Simulation summary

- BaTiV2O8 (space group P-3m1), S_O (1-fold site), 1 in 24: hybrid DFT (HSE06) computed max. energy gap near EF 2.964 eV, computed ε(lowest unoccupied) − ε(highest occupied) 2.964 eV
- AuO (space group C2/c), (001)-oriented surface, 5.1 Å film: hybrid DFT (HSE06) CBM depth below vacuum 5.7 eV
- BaMgBiH (space group P3m1), (11-20)-oriented surface, 7.2 Å film: DFT (r2SCAN) computed lowest direct band-gap energy E_dir 1.690 eV
- AgHg2AlTe4 (space group I-42m): DFT (r2SCAN) volume per atom 33 Å³ per atom
- Cu2TiTe3 (space group P2_1/m), ultrathin sheet, 1 layer: HSE12s VBM depth below vacuum 4.7 eV
- V8Rh (space group I4/mmm), neutral V vacancy (next to 8 V), 27-atom cell: DFT (PBEsol) electronic DOS in a window of about ±0.4 eV centered on the Fermi energy 1.139 states/eV per atom
- SrNb5O8 (space group P4/m), B_i^{×}, 28-atom cell: DFT (PBEsol) electronic DOS in a window of about ±0.4 eV centered on the Fermi energy 0.194 states/eV per atom
- Mg2SiGeO6 (space group Cm): DFT (PBEsol) isotropic shear modulus μ (Hill approximation) 42.05 GPa, VRH Young's modulus 107.5 GPa, highest Gamma-point phonon wavenumber of the calculated cell 968.9 cm-1, Poisson's ratio (Hill) 0.278, polycrystalline P-wave velocity 6.006 km s⁻¹, polycrystalline transverse sound velocity 3.329 km s⁻¹
- ZrWMo2S8 (space group P-6m2), V_S^{×} (site 2 of 4), 36-atom cell, from the pure elements: PET-OMAD-S (machine-learned potential) (remark: doubtful: it includes the strain energy of another functional's geometry) defect formation energy 3.6 eV
- BaCuAs (space group P2_13): DFT (PBEsol) bulk modulus 53 GPa
- La2AgSi2 (space group C2/m): DFT (r2SCAN) electronic DOS in a window of about ±0.4 eV centered on the Fermi energy 0.605 states/eV per atom
- Mg4ZnSe5 (space group I-4m2), (100)-oriented surface, 6.2 Å film: hybrid DFT (HSE06) VBM depth below vacuum 6.4 eV